Compound & Space group & Case & Method & Magnetic moment [μB per atom] \\
\hline
Zr2Mn2GaGeC2 & P3m1 & 2 + 2 superlattice & PBEsol & 0.30 \\